DFT results

Q: What does r²SCAN give for tetragonal AlReW₂Si₅ (I4mm)?
A: The calculated band-gap energy is 0.00 eV.